Calculated properties

[PBEsol on rescaled r2SCAN geometries] Ni2Si (Pnma), interstitial Ar, Ar takes a site of Si and pushes that atom out, under 1 bar of Ar, if no compound forms (remark: not checked against measurements; the whole cell distorts with the interstitial, so it may depend much on the cell's size; the small cell strains the interstitial, raising its energy): log₁₀ ceq (dissolved Ar atoms per host atom, T = 100 °C) = -153.9, log₁₀ ceq (dissolved Ar atoms per host atom, T = 400 °C) = -88.4, log₁₀ ceq (dissolved Ar atoms per host atom, T = 800 °C) = -57.9